Simulation summary

r2SCAN+U predicts that LaNiInRuO₆ (#5) has a D_calc of 6.04 g/cc and an E_hull (compound itself excluded from the hull) of 139 meV atom⁻¹.

r2SCAN predicts that the (100) face of Pd₄P (palladium phosphide) (#6) has a surface energy σ of 1.32 J/m^2.

r2SCAN+rVV10 gives InVTe₃ (indium vanadium telluride) (#62) (remark: the magnetic order is undecided) a net magnetic moment μ of 0.40 μB per atom.

r2SCAN+rVV10 predicts that InMoO₄(O₂) (#11) has a net magnetic moment μ of 0.00 μB per atom.

r2SCAN gives CoPd4Zn3 (I4/mmm) a D_calc of 10.20 g/cc, an E_hull (compound itself excluded from the hull) of 38 meV atom⁻¹, a cohesive energy per atom of 3.63 eV atom⁻¹ and a D(EF) of 0.30 per eV per atom.

HSE06 predicts that Na₂CdOF₂ (#139) has a calculated band gap Eg of 1.75 eV.

r2SCAN predicts that SrGa₂GeN₄ (#36) has a V/N of 13.0 Å3/atom.

r2SCAN+rVV10 gives La₂GeTe₄ (#63) a net magnetic moment μ of 0.00 μB per atom.